## anti-rutile Ti2N(110) slab
DFT-r2SCAN results
surface energy: 2.52 J/m2

## LiGe3SbTe5 (R3m), (10-14) surface
r2SCAN+rVV10 results
remark: may be polar
surface energy: 0.43 J/m2

## tetragonal Cd2SiS4(123) slab (#82)
DFT-r2SCAN results
surface energy: 0.57 J/m2

## orthorhombic ScTe5(010) slab (#63)
DFT-r2SCAN results
surface energy: 0.04 J/m2

## Fe13Ge3 (Pm-3m), (110) surface
DFT-r2SCAN results
surface energy: 1.95 J/m2

## orthorhombic PtGe(101) slab
r2SCAN+rVV10 results
surface energy: 1.43 J/m2

## rhombohedral Mn2FeTaO6(0001) slab (#146)
DFT-r2SCAN results
surface energy: 0.89 J/m2

## monoclinic Ga3BN4(010) slab (#8)
DFT-r2SCAN results
surface energy: 1.38 J/m2

## tetragonal Y4Se7(100) slab (#111)
r2SCAN+rVV10 results
surface energy: 0.71 J/m2

## triclinic Na4TiO4(01-1) slab (#2)
DFT-r2SCAN results
surface energy: 0.59 J/m2

## CdZnGe2P4 (I-4), (110) surface
DFT-r2SCAN results
surface energy: 0.79 J/m2

## triclinic CsAs2Te4(103) slab (#2)
r2SCAN+rVV10 results
surface energy: 0.23 J/m2

## Ca2AsI (R-3m), (10-14) surface
r2SCAN+rVV10 results
surface energy: 0.53 J/m2

## orthorhombic DyFe2B2(101) slab (#70)
DFT-r2SCAN results
surface energy: 1.87 J/m2

## SrPd8Cu4 (I4/mmm), (111) surface
DFT-r2SCAN results
surface energy: 1.51 J/m2

## cubic Ir6Al2B(110) slab (#225)
DFT-r2SCAN results
surface energy: 2.29 J/m2